Computed values

According to PBEsol, Cd1 Ge1 Na2 S4 in I4̄ (remark: without LO-TO splitting) has a highest-frequency Γ mode without LO–TO splitting of 382 cm⁻¹.